Computed values

| Compound | System | Theory | Remark | Ir 4f7/2 core-level binding energy relative to EF (calibrated against one experimental peak) [eV] | EB(Ir 4f7/2) − EB(substrate Ir 4f7/2) [eV] |
|---|---|---|---|---|---|
| (2×2) phase of fcc-site O on Ir(111) at 1/4 ML coverage | surface Ir atom (bonded to 9 Ir, and to Cl of the adsorbate; 1.2 Å below the adsorbate-free surface's top heavy atom) beside reacted SiMe3Cl (split into C3H9Si (on O) and Cl (on Ir)), coverage 0.98 × 10¹⁴ cm⁻² | RPBE ΔSCF on r²SCAN+rVV10 geometries | its lab check passed, but had no case like this; other products may be lower | 60.57 | -0.24 |